fluorinated monoclinic HfO2(-111), with 18.3 F per nm², C atom (bonded to 3 H and C; one of 2 alike) of intact adsorbed iPrOH, coverage 0.76 per nm²; r2SCAN+rVV10 (remark: the surface is metastable, as it has a lower form; a bond of the surface opens); internuclear distance of the carbon-hydrogen bond 1.09 Å; length of the C–C bond 1.51 Å; z coordinate relative to the highest non-hydrogen atom of the slab without adsorbate 2.2 Å
reaction Ir(acac)2* → Ir(CH3C(O)CHC(CH2)O)(acac)* + H* on Al/Ir-terminated IrAl(110), acac: acetylacetonate; harmonic transition-state theory on rev-vdW-DF2 (remark: this method missed its lab check on barriers); log10 k_fwd (s⁻¹) at 200 °C 9.6; log10 k_fwd (s⁻¹) at 300 °C 10.1; log10 k_fwd (s⁻¹) at 400 °C 10.5; base-10 logarithm of the per-site reverse rate constant in s⁻¹ at 300 °C and unit coverages 3.0
amorphous indium gallium zinc oxide with an atomic ratio of In:Ga:Zn = 4:1:1, In atom (neighbours O at 2.04, 2.05, 2.05 and 2.09 Å; nearest metal Zn at 3.24 Å; 4.51 Å from the defect) at an O vacancy (charge +1; the missing O was bonded to 1 In, 1 Ga and 2 Zn; nearest metals Ga at 1.7 Å, Zn at 2.3 Å, In at 2.4 Å, Zn at 2.5 Å and Zn at 3.3 Å); LAK on r2SCAN geometries (remark: a learned potential made the glass; it may ionize in a larger cell; this form is never the stable one in HSE06); s-orbital spin population in the atom's PAW sphere 0.001 electrons; p contribution to the atom's net spin in its projector augmented-wave (PAW) sphere 0.001 electrons; d component of the site-projected spin magnetisation (PAW sphere) 0.000 electrons
amorphous Ta2O5 network, reaction Ta-O + H2 → Ta-H + H-O of one molecule with one Ta-O bond, lowest located in a site search for this bond type; r2SCAN on r2SCAN+rVV10 geometries (remark: the same calculation in r2SCAN+rVV10 missed its lab check on reaction energies; a learned potential made the glass; the search is unsure in glasses with a metal; reducing the cations instead may be far more favourable; the attacked bond doesn't fully break); energy change on reaction, starting from the free gas and the gas-free glass (negative when favoured) 0.29 eV
complex formation equilibrium [Au(H2O)4]³⁺ + C2H8N2 ⇄ [Au(C2H8N2)(H2O)2]³⁺ + 2 H2O in aqueous medium, ligand, in any protonation state: ethylenediamine; ωB97M-V/SMD//B3LYP-D4 with no outer waters (remark: this method missed its lab check; the method's mean absolute error on like measurements is 8.1 log units); common logarithm of the equilibrium binding constant at 25 °C 47.8; standard reaction free energy ΔG° at 25 °C -272.8 kJ/mol
N_O defect in a-In-Zn-O (In/Zn = 5/1), on a host O site, original nearest neighbours Zn (1.87 Å), Zn (1.91 Å) and In (2.03 Å); HSE06 (relaxed in HSE06) (remark: a learned potential made the glass; not checked against measurements, and a related check on crystals missed; one site in one model); donor ionization energy (+/0) 0.17 eV; (0/−) CTL below the CBM 0.02 eV; (+/−) CTL above the VBM 2.03 eV; (+/0) CTL above the VBM 1.95 eV; acceptor ionization energy (0/−) 2.10 eV
rocksalt-structured MgO/CaO superlattice with (110) interfaces, cation planes per layer: 1 and 1 alternating, stress: 0, space group: P4/mmm, axes: pseudocubic, a ≤ b; DFT-PBEsol (remark: not checked against measurements); cell parameter a 4.542 Å; unit cell parameter b 4.542 Å; unit cell parameter c 4.536 Å; cell volume divided by the number of formula units 23.40 Å^3
the gas-phase dissociative electron attachment e⁻ + nPrOH → nPr⁻ + OH, parent molecule: 1-propanol; CCSD(T)//ωB97X-D3(BJ) (remark: not checked against measurements); thermochemical reaction threshold ΔE(0 K) 3.99 eV
wurtzite GaN (P63mc), N self-interstitial (N_i), +1 charge state, spin-1, near-Cs symmetry; DFT-HSE06; total spin population on the Ga atoms 0.15 electrons; total spin population on the N atoms 1.85 electrons
2H-MoS2 (P63/mmc), interstitial C, in the growth that favours it most, with chemical potentials relative to the elements of 0 eV for C; r2SCAN+rVV10 with HSE06 band edges (remark: a lower state may be missing; not checked against measurements); formation energy at the VBM for charge state +2 4.41 eV; formation energy at the VBM for charge state 0 3.73 eV; formation energy at the VBM for charge state -1 4.43 eV; formation energy at the VBM for charge state -2 5.53 eV; formation energy ΔE_f with the Fermi level at the center of the bandgap 3.69 eV
alpha-Ti (P63/mmc); DFT-PBEsol (remark: not checked against measurements; the lattice has imaginary phonons at 295 K in one or more functionals); combined area of the spin-up and spin-down Fermi surfaces 27.3 Å⁻²; v_F (Fermi-surface average) 3.58 ×10⁵ m/s; density of states at the Fermi level 0.909 states/(eV atom)
the gas-phase protolysis Zn(CH3)2 + HCOOH → Zn(HCOO)(CH3) + CH4; PW6B95-D3(BJ)//ωB97X-D3(BJ) (remark: the same calculation in ωB97M-V missed its lab check on activation energies); singlet TS enthalpy relative to isolated reactants (T = 298 K) 5.8 kJ/mol